Calculated properties

NiCo3Cr (P-1) was studied in r²SCAN, where its magnitude of CQ(Ni) equals 4.64 MHz and its maximum nickel nuclear quadrupole resonance (NQR) frequency equals 2.32 MHz.
Within r2SCAN+rVV10, PdCs2H2 (Pnnm) is found to have a magnitude of CQ(H) of 0.059 MHz and a maximum hydrogen nuclear quadrupole resonance (NQR) frequency of 0.044 MHz.
C3H11Br3InNSi (P21/c) was studied in r2SCAN+rVV10, where its magnitude of CQ(In) equals 42.3 MHz, its maximum indium nuclear quadrupole resonance (NQR) frequency equals 6.98 MHz, its electric field gradient Vzz at Si equals 7.18 ×10²¹ V/m² and its (Vxx − Vyy)/Vzz at the Si site equals 0.05.
Pd9Sc2Sb (P4/mmm) was studied in r²SCAN, where its magnitude of CQ(Sb) equals 33.7 MHz and its maximum antimony nuclear quadrupole resonance (NQR) frequency equals 10.1 MHz.
C22H28Br2N4O2PdS2 (P-1) was studied in r2SCAN+rVV10, where its magnitude of CQ(S) equals 30.8 MHz, its maximum sulfur nuclear quadrupole resonance (NQR) frequency equals 15.6 MHz, its electric field gradient Vzz at Br equals 39.7 ×10²¹ V/m², its (Vxx − Vyy)/Vzz at the Br site equals 0.31, its magnitude of CQ(Br) equals 297 MHz and its maximum bromine nuclear quadrupole resonance (NQR) frequency equals 151 MHz.
CoMoNb (Fddd) was studied in r²SCAN, where its magnitude of CQ(Mo) equals 2.83 MHz, its maximum molybdenum nuclear quadrupole resonance (NQR) frequency equals 0.797 MHz, its electric field gradient Vzz at Co equals -0.74 ×10²¹ V/m², its (Vxx − Vyy)/Vzz at the Co site equals 0.43, its magnitude of CQ(Co) equals 7.49 MHz and its maximum cobalt nuclear quadrupole resonance (NQR) frequency equals 1.57 MHz.
Rh2MgLa (P4/mmm) was studied in r²SCAN, where its magnitude of CQ(Mg) equals 4.19 MHz, its maximum magnesium nuclear quadrupole resonance (NQR) frequency equals 1.26 MHz, its electric field gradient Vzz at Rh equals -9.07 ×10²¹ V/m² and its (Vxx − Vyy)/Vzz at the Rh site equals 0.43.
Within r²SCAN, Sn3ZnIr4Sr2 (P-4m2) is found to have a magnitude of CQ(Zn) of 3.59 MHz and a maximum zinc nuclear quadrupole resonance (NQR) frequency of 1.08 MHz.
NiTiH3 (Cmcm) was studied in r²SCAN, where its magnitude of CQ(Ni) equals 7.44 MHz and its maximum nickel nuclear quadrupole resonance (NQR) frequency equals 3.72 MHz.
C10H8Cl3NOS (P-1) was studied in r2SCAN+rVV10, where its magnitude of CQ(N) equals 4.60 MHz, its maximum nitrogen nuclear quadrupole resonance (NQR) frequency equals 3.65 MHz, its electric field gradient Vzz at S equals -28.5 ×10²¹ V/m², its (Vxx − Vyy)/Vzz at the S site equals 0.60, its magnitude of CQ(S) equals 47.8 MHz and its maximum sulfur nuclear quadrupole resonance (NQR) frequency equals 25.3 MHz.
PuZnCsCl6 (P312) was studied in r2SCAN+U, where its magnitude of CQ(Zn) equals 1.19 MHz, its maximum zinc nuclear quadrupole resonance (NQR) frequency equals 0.330 MHz, its electric field gradient Vzz at Cl equals 5.96 ×10²¹ V/m², its (Vxx − Vyy)/Vzz at the Cl site equals 0.82, its magnitude of CQ(Cl) equals 11.8 MHz and its maximum chlorine nuclear quadrupole resonance (NQR) frequency equals 6.52 MHz.
Within r2SCAN+rVV10, ZrCu2Rb2Te4 (C222) is found to have a magnitude of CQ(Zr) of 12.6 MHz, a maximum zirconium nuclear quadrupole resonance (NQR) frequency of 3.78 MHz, an electric field gradient Vzz at Te of 16.8 ×10²¹ V/m² and a (Vxx − Vyy)/Vzz at the Te site of 0.75.